Calculated properties

| formula | symmetry | case | method | remark | result |
|---|---|---|---|---|---|
| a Si dangling bond (backed by three Si) near the interface of SiO2 on Si0.75Ge0.25(001) strained to Si | - | 0.8 Å into the Si0.75Ge0.25 from interface 2, total charge 0, reaction: Si• + HF → Si-F + H | r²SCAN+rVV10 + transition-state theory with a kT/h prefactor | one path at one site in one model; the released atom ends up bonded, not free; the products have a lower arrangement; not checked against measurements | base-10 logarithm of the reverse rate constant (s⁻¹) including zero-point energy at 125 °C -3.7; base-10 logarithm of the reverse rate constant (s⁻¹) including zero-point energy at 400 °C 3.3 |
| TS3 for Si–N cleavage in Si(NH2)3-NH2 (Si3N4 cluster model) by NH2O⁻ in water | - | 3 further explicit waters, etchant at 1 mol/L, associative path; at this point: Si-N breaks | ωB97M-V/SMD//B3LYP-D4 | - | Si-N WBO (bond to leaving group) 0.12; IAO net charge q(Si) of the central atom 1.77 e; IAO atomic charge on the departing N atom -0.85 e |
| cubic ruthenium monoaluminide (RuAl) | Pm-3m | vacancy-mediated Ni diffusion, on Al's site, paired with a vacancy of Al | RPBE on r²SCAN geometries | the same calculation in r2SCAN missed its lab check; a lower, disordered structure isn't counted; an upper bound; the vacancy wasn't relaxed in its final electronic state | diffusion activation energy at constant vacancy concentration 2.87 eV |
| the reaction SiH2F2* → SiH2F* + F* on Mo(321) | - | - | harmonic transition-state theory on rev-vdW-DF2 | this method missed its lab check on barriers; it probably has a faster way to split; further bonds break past the saddle | log₁₀ of the forward rate constant kf (s⁻¹) at 200 °C 8.8; log₁₀ of the forward rate constant kf (s⁻¹) at 300 °C 9.4; log₁₀ of the forward rate constant kf (s⁻¹) at 400 °C 9.9; log10 of the site-normalized backward rate constant in s⁻¹ at unit coverages, 300 °C -0.1; log10 of the reactive uptake coefficient per gas-surface collision at T = 300 °C 0.0 |
| WC | P-6m2 | interstitial Na | PBEsol on r²SCAN geometries | not checked against measurements | dissolution energy of Na, referenced to bulk Na 11.62 eV |
| the gas-phase dissociation Ir(hfac)(C2H4)2⁺ → Ir(C2H4)2⁺ + hfac | - | hfac: hexafluoroacetylacetonato | ωB97M-V//ωB97X-D3(BJ) | not checked against measurements; a ground state's spin is unsure | dissociation energy at 0 K 3.94 eV |
| cubic Sc2O3 | Ia-3 | vacancy of O next to a vacancy of O, in its lowest form at each charge | DD-r²SCAN | not checked against measurements | relaxation volume in charge state -1 with the Fermi level at the valence band maximum 1.5 Å^3; relaxation volume ΔV_rel of the -1 charge state, Fermi energy at the conduction band edge 0.2 Å^3 |
| fluorinated wurtzite ZnO (10-10) surface with an F coverage of 11.9 nm⁻² | - | reaction Zn* + 2 F* + 2 Hhfac(g) → Zn vacancy + Zn(hfac)2(g) + 2 HF(g) at a top Zn atom (originally bonded to 4 F and 1 O), 1.34 nm² cell | r²SCAN+rVV10 | this method missed its lab check on which materials etch; a structure isn't fully relaxed; the surface is metastable, as it has a lower form | net reaction energy per atom removed 1.43 eV |
| amorphous Si:H at 10 at.% H concentration (cell composition H12Si108) | - | reaction Si-H + H2 → Si-H + H2 of one molecule with one Si-H bond, at one 1.5 Å bond picked as typical, with the attacked Si bonded to H at 1.50, Si at 2.33, Si at 2.35 and Si at 2.48 Å, and the leaving H to 1 Si | r²SCAN on r²SCAN+rVV10 geometries | barely checked against measurements; a learned potential made the glass; other bonds change too; probably about 0.2 eV too low, to judge by coupled cluster on molecules | E_act with respect to the molecule's most favorable state next to the bond 2.26 eV |
| atomic Cl adsorbed on chlorinated α-Al2O3(0001), with 5.1 terminal Cl and 5.1 bridging OH per nm² | - | coverage 0.73 per nm² | r²SCAN+rVV10 | not checked against measurements | adsorption energy E_ads (negative = exothermic) -0.85 eV; adsorption energy referenced to half a gas-phase Cl2 molecule 0.46 eV |
| I transfer from adsorbed SiCl2I to the Si/Ti-terminated C54-TiSi2(131) surface (unit cell with a < b < c) to give SiCl2* and I* | - | - | optB88-vdW//rev-vdW-DF2 | the same calculation in rev-vdW-DF2 missed its lab check | ETS − EIS, with the adsorbed reactant as initial state 0.47 eV |
| amorphous Al3O3N with one added Ru atom | - | charge +1, mean over cells' lowest sites | DFT-r2SCAN | a learned potential made the glass | q_Bader(Ru) 0.36 e; net spin magnetization 1 Bohr magnetons |
| amorphous HfO2 with 6.7 OH per nm² | - | reaction OH* + Si(nBu)(OH)3 → C4H11O3Si* + H2O (Si(nBu)(OH)3 = butyltrihydroxysilane), 1.19 nm² cell, gas at 10 Pa | transition-state theory on r²SCAN+rVV10 | not checked against measurements; one patch of a glass that a learned potential made; with estimated vibrations | Ea,des of the gaseous product at 250 °C (Arrhenius) 1.05 eV; log10(A_des / s⁻¹) for the gaseous product at 250 °C 16.5; 250 °C desorption rate constant of the gaseous product, as log10(k/s⁻¹) 6.4 |
| InCp adsorbed on bare Cu(111) | - | coverage 1.14 per nm², intact | r²SCAN+rVV10 | - | total Bader charge summed over the adsorbate atoms, net of nuclear charge 0.34 e; Φ(with adsorbate) − Φ(without adsorbate) -0.82 eV |
| low-density a-InGaZnO4 (ρ = 4.75 g/cm³) | - | Ga atom (bonded to 4 O at 1.80 to 1.92 Å), defect-free, quenched sample 7 | r²SCAN with semicore states | such values missed their lab check; a learned potential made the glass | C_Q (e²qQ/h) of ⁷¹Ga 18.7 MHz |
| cubic rhodium aluminide (RhAl) | Pm-3m | free-standing 1.52 nm diameter [110] nanowire, 58 atoms per repeat, as Al29Rh29 | DFT-r2SCAN | - | fraction of bulk bonds broken in the ideal cut (bond cutoff 3.09 Å) 18 %; proportion of under-coordinated atoms in the unrelaxed, as-cut geometry 55 % |
| O3/Cl/Si0.5Ge0.5(100)-(2×1) with 1 ML Cl, i.e. one Cl per surface dimer atom | - | coverage 0.82 per nm², intact | rev-vdW-DF2//r²SCAN+rVV10 | not checked against measurements; one random arrangement of the alloy; at best metastable, as a reacted form is lower in r2SCAN+rVV10; a bond of the surface opens | adsorption energy E_ads (negative = exothermic) -1.28 eV |
| cleavage of adsorbed RhO(chd) into surface-bound RhO and chd fragments on Rh(211) | - | chd: 1,3-cyclohexadiene | RPBE//rev-vdW-DF2 | the barrier may be too low, as DFT didn't follow the whole path | ETS − EIS, with the adsorbed reactant as initial state 0.14 eV |
| Si(100)-(2×1) with two H per dimer, one on each dimer atom | - | reaction Ru(C6H6)(chd) → RuC12H14(H)* (in which its Ru-C bond parts, with what it took from the surface in brackets; Ru(C6H6)(chd) = (benzene)(1,3-cyclohexadiene)ruthenium), 1.18 nm² cell, gas at 10 Pa | transition-state theory on HSE06-D3(BJ)//r²SCAN+rVV10 | r2SCAN+rVV10 missed its lab check on sticking probabilities; a lower path may exist; with estimated vibrations | common logarithm of the forward reaction rate coefficient (per second, from the adsorbed state) at 250 °C -1.0 |
| SiO2(101) (α-cristobalite, single SiOH: 4.9 nm⁻²) | - | C atom (in C8H19N2OW; bonded to N and 3 C; one of 2 alike) of the adsorbed product of the step O-W(NtBu)2(NMe2)* + H2O → O-W(NtBu)2(OH)* + HNMe2 (earlier: W(NtBu)2(NMe2)2 binds at O-H and loses NMe2 as HNMe2), coverage 0.61 per nm² | r²SCAN ΔSCF on r²SCAN+rVV10 geometries | not checked against measurements; the product may have lower forms | core-level C 1s binding-energy shift (relative to C bonded to N and 3 C in gaseous W(NtBu)2(NMe2)2) 0.16 eV; initial-state part of the C 1s shift (relative to C bonded to N and 3 C in gaseous W(NtBu)2(NMe2)2) 0.57 eV; final-state (screening) part of the C 1s shift (relative to C bonded to N and 3 C in gaseous W(NtBu)2(NMe2)2) -0.41 eV |
| amorphous Ga-Zn oxide (Ga:Zn = 1:2) | - | O atom (bonded to 2 Ga and 1 Zn; 3.52 Å from the defect) at an O vacancy (charge 0; the missing O was bonded to 1 Ga and 2 Zn; nearest metals Zn at 1.4 Å, Ga at 1.5 Å, Zn at 2.2 Å, Ga at 3.2 Å and Ga at 3.5 Å) | DFT-r2SCAN | such values missed their lab check; a learned potential made the glass | ¹⁷O quadrupole coupling C_Q (eQV_zz/h) 5.51 MHz; electric-field-gradient (EFG) asymmetry η 0.29 |
| 2-atom Au cluster on single-layer hexagonal BN | - | unreacted with the surface | HSE06+D3(BJ)//r²SCAN+rVV10 | the same calculation in r2SCAN+rVV10 missed its lab check | energy of the heaped or upright form less the flat-lying form -0.49 eV |
| electron ionization of gaseous Ir(CO)2(NO) with neutral loss of Ir(CO)(NO) to leave CO⁺ and 2 free electrons | - | - | PBE0-D3(BJ)//ωB97X-D3(BJ) | not checked against measurements | thermodynamic energy threshold E_thr at 0 K 15.75 eV |
| 1,2,4-triazole adsorbed on bare α-MoO3(010) | - | coverage 0.77 per nm², intact | r²SCAN+rVV10 | - | adsorption energy E_ads (negative = exothermic) -0.39 eV |